Computed values

Compound & Case & Functional & Remark & O 1s BE shift (initial state only) vs. mean O BE of the defect-free film [eV] & Initial-state O 1s core-level binding energy shift relative to the same atom in the defect-free structure [eV] \\
\hline
amorphous InGaZnO$_4$ with a low mass density of 5.53 g cm⁻³ & O atom (bonded to 1 Ga and 2 Zn; 2.67 Å from the defect) at an O vacancy (charge 0; the missing O was bonded to 1 In, 1 Ga and 1 Zn; nearest metals Zn at 1.4 Å, Ga at 1.7 Å, In at 1.9 Å, Zn at 2.8 Å and Zn at 3.4 Å) & r2SCAN & not checked against measurements; a learned potential made the glass; with the core hole its sign may differ & -0.24 & 0.15 \\